Calculations on NaUO2(BO3) (#57) with DFT-r2SCAN yield a field gradient Vzz (B) of 3.03 ×10²¹ V/m², a field gradient's asymmetry (B) of 0.17, a quadrupole coupling size (B) of 2.98 MHz and a highest NQR line (B) of 1.50 MHz.
Calculations on LaPtAl2Si (#107) with DFT-r2SCAN yield a field gradient Vzz (La) of 6.32 ×10²¹ V/m², a field gradient's asymmetry (La) of 0.00, a quadrupole coupling size (La) of 31.5 MHz, a highest NQR line (La) of 6.74 MHz, a field gradient Vzz (Al) of 3.31 ×10²¹ V/m² and a field gradient's asymmetry (Al) of 0.36.
Calculations on La3AsTe2 (#12) with r²SCAN+rVV10 yield a field gradient Vzz (As) of 0.58 ×10²¹ V/m², a field gradient's asymmetry (As) of 0.39, a quadrupole coupling size (As) of 4.37 MHz and a highest NQR line (As) of 2.24 MHz.
With r²SCAN+rVV10, we obtain for CsTl(SeH)2 (#87) a field gradient Vzz (Cs) of -2.49 ×10²¹ V/m², a field gradient's asymmetry (Cs) of 0.00, a quadrupole coupling size (Cs) of 0.206 MHz, a highest NQR line (Cs) of 0.044 MHz, a field gradient Vzz (Tl) of -1.75 ×10²¹ V/m² and a field gradient's asymmetry (Tl) of 0.00.